Calculated properties

DFT-r2SCAN predicts that an O atom (neighbours Zn at 1.97 Å (which has 4 O), Zn at 1.98 Å (3 O), Zn at 2.07 Å (4 O), In at 2.31 Å (5 O); 2.62 Å from the defect) at an O vacancy holding one H (charge +1; as H on metal; the missing O was bonded to 2 In and 2 Zn; nearest metals Zn at 1.9 Å, Zn at 2.2 Å, In at 2.4 Å, In at 2.4 Å and Zn at 3.1 Å) in In-Zn-O in the amorphous phase (In:Zn at. ratio 1:3) (remark: not checked against measurements; a learned potential made the glass; without the cell's charged background, about 0.2 eV higher per unit of positive charge; with the core hole its sign may differ) has an O 1s binding energy shift in the initial-state approximation, relative to the O mean in the pristine film of 0.58 eV and an O 1s binding energy shift without final-state effects, relative to the same atom in the absence of the defect of 0.39 eV.